{"compound": "triclinic Ag2WO4", "space_group": "P1", "method": "DFT (r2SCAN)", "magnetic moment [Bohr magnetons per atom]": 0.00}
{"compound": "orthorhombic La4Lu", "space_group": "Immm", "method": "DFT (r2SCAN)", "magnetic moment [Bohr magnetons per atom]": 0.00}
{"compound": "La2SI", "space_group": "R-3m", "method": "r2SCAN+rVV10", "magnetic moment [Bohr magnetons per atom]": 0.00}
{"compound": "cubic Os2MnAl", "space_group": "Fm-3m", "method": "DFT (r2SCAN)", "magnetic moment [Bohr magnetons per atom]": 0.00}